tetragonal Rb4K2O (space group I4/mmm, No. 139) by r2SCAN, for the best-conducting or the mean polarisation -> energy of the lowest plasmon for the best-conducting or the mean polarisation 2.82 eV
monoclinic PbBiMnO4 (space group P2_1, No. 4) by r2SCAN+U -> energy of formation -1.58 eV per atom
cubic VIrGe (space group F-43m, No. 216) by HSE06 -> energy of formation -0.64 eV per atom
tetragonal TaW2 (space group I4/mmm, No. 139) by r2SCAN -> density 18.43 g/cm³, energy above competing phases -8 meV/atom, cohesive energy 8.08 eV/atom, states at Fermi level 0.38 per eV per atom